First-principles data

hybrid DFT (HSE06) run on Y5Si3 in P63/mcm, Ag substituting for Y (8-fold site), 1 in 30 finished: electronic density of states near the Fermi level (within about 0.4 eV) = 0.410 states/eV per atom
MACE-MPA-0 (machine-learned potential) run on Co4CuAl5 intermetallic in P4/mmm, tetragonal, (110) surface, 8.0 Å thick film finished: specific surface energy = 1.84 J/m2